[PET-OMAD-S (machine-learned potential)] ScRhTe (No. 216): compression modulus = 105 GPa
[CAM-B3LYP+SOC] Y2Sc2AlN5 (No. 160): compression modulus = 205 GPa